Mg$_5$MnSb$_4$ (space group P3m1) by r2SCAN+rVV10 and PBEsol+U -> static k value 27